Simulation summary

| formula | space group | system | functional | result |
|---|---|---|---|---|
| IrIn6Si2O8 | No. 225 | - | SevenNet-0 (machine-learned potential) | cell volume per atom 15.7 Å³ per atom |
| CaAl2HfO6 | No. 155 | - | rSCAN | computed direct gap Eg,dir 4.275 eV |
| ordered Sc0.6Ga0.2Al0.2N | No. 160 | - | DFT-PBE | me* 0.40 m0 |
| ordered Cd0.5Zn0.5ClBr | No. 8 | +3% biaxial strain in the (100) plane | PBE+D3(BJ) | reciprocal of the direction-averaged inverse hole effective mass 1.482 m0; strain energy 9.469 meV atom⁻¹; average in-plane stress (σxx + σyy)/2 (tensile > 0) 2.066 GPa |